Calculated properties

[GGA-PBEsol] orthorhombic Zr₂Ni₂Si (Immm): bulk modulus K = 170 GPa
[PET-OMat-S (machine-learned potential)] monoclinic ordered Ga₀.₆Al₀.₄Bi (C2): bulk modulus K = 36 GPa
[GGA-PBEsol] BaLaRu2Ge2 (P4mm): bulk modulus K = 46 GPa
[GGA-PBEsol] rhombohedral BeCd₄S₂Te₃ (R3m): bulk modulus K = 50 GPa
[GGA-PBEsol] LaGaIn2O6 (R-3): bulk modulus K = 128 GPa
[GGA-PBEsol] K3Sc2AlSb3H3 (R3): bulk modulus K = 21 GPa
[GGA-PBEsol] rhombohedral Ti₂CAs (R-3m): bulk modulus K = 172 GPa
[GGA-PBEsol] rhombohedral TiV₂C₂ (R-3m): bulk modulus K = 239 GPa
[PET-OMat-S+D3(BJ) (machine-learned potential)] rhombohedral Bi₃SbSe₂Te₄ (R3m): bulk modulus K = 36 GPa
[GGA-PBEsol] MgCdZn2Te4 (P3m1): bulk modulus K = 43 GPa
[GGA-PBEsol] trigonal TaNb₂VN₄ (P3m1): bulk modulus K = 343 GPa
[PET-MAD-S 1.6 (machine-learned potential)] monoclinic Ta₂W₂Ti (C2/m): bulk modulus K = 160 GPa
[HSE] Zr3TaN (Pm-3m): bulk modulus K = 164 GPa
[PET-MAD-S 1.6 (machine-learned potential)] Sc2Pd2CuAu (Amm2): bulk modulus K = 107 GPa
[SevenNet-0 (machine-learned potential)] RbKH2 (R3m): bulk modulus K = 14 GPa
[GGA-PBEsol] tetragonal LaZr₅Al₄ (P4/mmm): bulk modulus K = 93 GPa
[DFT-LDA] hexagonal AgTlS (P-6m2): bulk modulus K = 57 GPa
[PET-MAD-S 1.6+D3(BJ) (machine-learned potential)] cubic Cs₂PbZnF₆ (Fm-3m): bulk modulus K = 60 GPa
[GGA-PBEsol] monoclinic MoIrCuAl₃ (P2/m): bulk modulus K = 128 GPa
[GGA-PBEsol] orthorhombic NbWMo₄ (Cmm2): bulk modulus K = 269 GPa
[PET-OMat-S (machine-learned potential)] orthorhombic Hf₂TaSn (Ama2): bulk modulus K = 120 GPa
[PET-MAD-S 1.6 (machine-learned potential)] Cu2Si (P-62m): bulk modulus K = 128 GPa
[GGA-PBEsol] hexagonal Zr₄InC₂S (P-6m2): bulk modulus K = 148 GPa
[GGA-PBEsol] monoclinic InAl₃N₃Sb (Pm): bulk modulus K = 71 GPa